First-principles data

Q: What does DFT-r2SCAN give for a (101)-oriented Co4Pt surface (space group No. 87) (top layer Co, then Co and Pt)?
A: The γ_surf is 2.2 J/m2.

Task: estimate the DFT-r2SCAN result for the (310) surface of V8Mn (space group I4/mmm) (ending in half a plane of V2Mn over 3 V).
Answer: γ_surf 2.6 J/m2

Task: estimate the DFT-r2SCAN result for a (101)-oriented P2Th surface (space group No. 62) (top layer ThP, then P).
Answer: γ_surf 1.1 J/m2

Task: estimate the DFT-r2SCAN result for the (010) surface of Mg5Ga2 (space group Ibam) (ending in Mg over Ga).
Answer: γ_surf 0.9 J/m2

Q: What does DFT-r2SCAN give for a (111)-oriented CuGd2O4 surface (space group No. 64) (top layer a half layer of O, then 2 Gd)?
A: The γ_surf is 1.2 J/m2.

Q: What does DFT-r2SCAN give for a (11-20)-oriented Cu2GaRuSc4 surface (space group No. 166) (top layer Cu2GaRuSc4, then Cu2GaRuSc4)?
A: The γ_surf is 1.5 J/m2.

Task: estimate the DFT-r2SCAN result for a (010)-oriented ordered In0.5Al0.5N surface (space group No. 26) (top layer InN, then Al).
Answer: γ_surf 1.7 J/m2

Task: estimate the r2SCAN+rVV10 result for a (010)-oriented Ba2HfMgSe5 surface (space group No. 36) (top layer a half layer of Se, then Mg).
Answer: γ_surf 0.6 J/m2

Task: estimate the DFT-r2SCAN result for a (001)-oriented K2NaO3Tl surface (space group No. 14) (top layer 2 O, then NaTl).
Answer: γ_surf 0.5 J/m2

Task: estimate the DFT-r2SCAN result for the (001) surface of Sr6ScRu2O12 (space group C2/m) (ending in O over 2 O).
Answer: γ_surf 0.8 J/m2

Q: What does DFT-r2SCAN give for a (0001)-oriented F6IrNi surface (space group No. 163) (top layer a half layer of Ni, then 3 F)?
A: The γ_surf is 0.7 J/m2.

Task: estimate the DFT-r2SCAN result for the (10-11) surface of CaMg2As2 (space group P-3m1) (ending in Mg over As).
Answer: γ_surf 0.6 J/m2

Task: estimate the r2SCAN+rVV10 result for a (001)-oriented LaTe3Y surface (space group No. 63) (top layer a half layer of LaTe, then Te).
Answer: γ_surf 0.7 J/m2

Task: estimate the r2SCAN+U result for a (010)-oriented F5MoSn surface (space group No. 15) (top layer Sn, then 2 F, F, 2 F and 2 Mo).
Answer: γ_surf 0.4 J/m2

Task: estimate the r2SCAN+U result for a (101)-oriented AgCoO4Pt surface (space group No. 74) (top layer a half layer of Co, then Ag).
Answer: γ_surf 1.5 J/m2

Task: estimate the DFT-r2SCAN result for a (100)-oriented In4Pd2Y5 surface (space group No. 55) (top layer Y, then In).
Answer: γ_surf 1.3 J/m2

Task: estimate the DFT-r2SCAN result for a (110)-oriented Hf2MgPt2 surface (space group No. 127) (top layer a half layer of Mg, then Hf).
Answer: γ_surf 1.8 J/m2

Task: estimate the DFT-r2SCAN result for a (0001)-oriented O3ScY surface (space group No. 148) (top layer Y, then 3 O).
Answer: γ_surf 1.6 J/m2

Experimentally, Be (hcp, P63/mmc) has a mean surface energy of 1 J/m².
Task: estimate the DFT-r2SCAN result for the (10-10) surface of Be (space group P63/mmc) (ending in Be over Be).
Answer: γ_surf 2.0 J/m2

Task: estimate the DFT-r2SCAN result for the (001) surface of alpha-AgF2 (space group Pbca) (ending in F over Ag).
Answer: γ_surf 0.2 J/m2

Q: What does DFT-r2SCAN give for the (116) surface of K2NiF4-type Rb2MgF4 (space group I4/mmm) (ending in RbF over half a plane of F and Mg)?
A: The γ_surf is 0.5 J/m2.

Q: What does DFT-r2SCAN give for a (001)-oriented In3S5Tl surface (space group No. 12) (top layer a half layer of In, then S)?
A: The γ_surf is 0.4 J/m2.

Task: estimate the DFT-r2SCAN result for a (010)-oriented Ge5Rh3Y2 surface (space group No. 72) (top layer Ge, then Rh).
Answer: γ_surf 1.2 J/m2

Q: What does r2SCAN+rVV10 give for a (010)-oriented AlCrSe3 surface (space group No. 36) (top layer Se, then Se and Al)?
A: The γ_surf is 0.1 J/m2.

Q: What does DFT-r2SCAN give for the (10-1) surface of Na2PdO3 (space group C2/m) (ending in O over Na2PdO)?
A: The γ_surf is 1.0 J/m2.

Q: What does DFT-r2SCAN give for a (100)-oriented A15 Cr3Ge surface (top layer a half layer of Cr, then Cr2Ge)?
A: The γ_surf is 1.6 J/m2.

Task: estimate the DFT-r2SCAN result for a (010)-oriented AuNaO14S4 surface (space group No. 14) (top layer O, then O, S and 2 O).
Answer: γ_surf 0.1 J/m2

In experiments on Mg (P63/mmc), the mean surface energy is 0.79 J/m².
Q: What does DFT-r2SCAN give for a (100)-oriented bcc Mg surface (top layer a half layer of Mg, then Mg)?
A: The γ_surf is 0.8 J/m2.

Q: What does r2SCAN+rVV10 give for a (110)-oriented C12H12F4O8Zn surface (space group No. 2) (top layer H, then H3O3)?
A: The γ_surf is 0.2 J/m2.

Q: What does DFT-r2SCAN give for a (110)-oriented L21 AlPd2Ti surface (top layer AlPd2Ti, then AlPd2Ti)?
A: The γ_surf is 1.6 J/m2.

Task: estimate the DFT-r2SCAN result for a (110)-oriented Al6Fe surface (space group No. 63) (top layer Al, then 2 Al).
Answer: γ_surf 1.4 J/m2

Q: What does DFT-r2SCAN give for a (100)-oriented MoZr5 surface (space group No. 12) (top layer Zr, then Zr and ZrMo)?
A: The γ_surf is 1.4 J/m2.